{"formula": "Ge1 Se4 Zn2", "sg": "I-42m", "xc": "r2SCAN meta-GGA", "clamped-ion dielectric constant ε_∞ for polaron modeling": 6.72, "static dielectric constant used in the polaron calculation": 9.5}
{"formula": "caesium pentafluorotellurate(IV) (CsTeF5)", "sg": "Pnma", "xc": "perturbation theory for the dielectric response (r2SCAN)", "clamped-ion dielectric constant ε_∞ for polaron modeling": 2.29}
{"formula": "B1 Ba1 S3", "sg": "P1", "xc": "perturbation theory for the dielectric response (r2SCAN)", "clamped-ion dielectric constant ε_∞ for polaron modeling": 4.43}
{"formula": "Ba1 Bi2 O6", "sg": "P-31m", "xc": "perturbation theory for the dielectric response (r2SCAN)", "clamped-ion dielectric constant ε_∞ for polaron modeling": 3.98}
{"formula": "sulvanite-type copper niobium selenide", "xc": "perturbation theory for the dielectric response (r2SCAN)", "clamped-ion dielectric constant ε_∞ for polaron modeling": 7.18}
{"formula": "As1 Na1 S2", "sg": "P21/c", "xc": "perturbation theory for the dielectric response (r2SCAN)", "clamped-ion dielectric constant ε_∞ for polaron modeling": 5.70}
{"formula": "alpha-trizinc divanadate", "xc": "r2SCAN meta-GGA", "clamped-ion dielectric constant ε_∞ for polaron modeling": 4.58, "static dielectric constant used in the polaron calculation": 13.2}